FeNi<sub>2</sub> intermetallic in I4/mmm | LAK (remark: doubtful: it includes the strain energy of another functional's geometry) | energy of formation -0.01 eV/atom
TiNi intermetallic in P4/nmm | GGA-PBE | energy of formation -0.31 eV/atom; vs experimental value: TiNi (B2, Pm-3m): formation enthalpy = -67 kJ/mol, or -0.347 eV/atom
Hf<sub>2</sub>SnSiO<sub>8</sub> in I-4m2 | SevenNet-l3i5+D3(BJ) (machine-learned potential) | energy of formation -2.82 eV/atom
VWO5 in Pmc21 | GGA-PBEsol | energy of formation -2.18 eV/atom